First-principles data

HSE06 gives a pair made of a Ga dopant on an In site and an Al dopant on an In site (Ga_{In}–Al_{In}) in c-In2O3 (charge +1, spin 1/2, on the In site with 6 O at a mean 2.18 Å and the In site with 6 O at a mean 2.19 Å, about C1 symmetry, nucleus: In with 6 O at 2.12 to 2.22 Å, 2.22 Å from the atom with the most spin) a ¹¹⁵In nuclear quadrupole coupling constant of -114 MHz, an asymmetry parameter of the electric-field-gradient (EFG) tensor of 0.42, an integrated spin magnetization in the atom's Voronoi volume of -0.007 electrons, a s contribution to the site's PAW-sphere spin magnetisation of -0.004 electrons and a p-projected spin magnetization within the atom's PAW sphere of -0.006 electrons.